(010) monoclinic CoMnS3 surface in P21/m, film thickness 8.2 Å
functional: LDA
remark: doubtful
computed energy band gap: 0.0 eV